Calculated properties

With DFT-r2SCAN, we obtain for Sc3PdN in Pm-3m a shortest Sc–N bond length of 2.19 Å and a shortest Sc–Pd bond length of 3.09 Å.